DFT results

Formula & Space group & System & Method & Remark & Defect formation enthalpy ΔH_f [eV] \\
\hline
monoclinic CsPd₂F₅ & C2/m & neutral interstitial fluorine (Fᵢ), relative to the pure elements, supercell of 32 atoms & r2SCAN+SOC & doubtful: it includes the strain energy of another functional's geometry & -1.44 \\
monoclinic Hf₃Cu₄Si₄ & C2/m & neutral interstitial hydrogen (Hᵢ), relative to the pure elements, supercell of 33 atoms & HSE06 & doubtful: it includes the strain energy of another functional's geometry & 0.70 \\
orthorhombic YGeBi & Cmcm & neutral vacant yttrium site (Va_Y), relative to the pure elements, supercell of 30 atoms & HSE06 & doubtful: it includes the strain energy of another functional's geometry & 3.58 \\
Sc5Al3N8 & P4mm & neutral Al vacancy (site 2 of 2), 32-atom cell, from the pure elements & SevenNet-l3i5 (machine-learned potential) & - & 5.79 \\
SrMoF6 & P312 & neutral F interstitial, 24-atom cell, from the pure elements & HSE06 & doubtful: it includes the strain energy of another functional's geometry & -1.99 \\
monoclinic BaSr₂Mn₂Si₄O₁₄ & C2 & neutral vacant silicon site (Va_Si) (site 2 of 2), relative to the pure elements, supercell of 46 atoms & r2SCAN & doubtful & 10.79 \\
orthorhombic MoI₃ & Pmmn & neutral interstitial molybdenum (Moᵢ), 32-atom cell, Mo-rich growth conditions & rVV10 & - & 2.02 \\
MoPd12 & Im-3 & neutral Mo interstitial, 26-atom cell, Pd-rich & HSE06 & doubtful: it includes the strain energy of another functional's geometry & 2.65 \\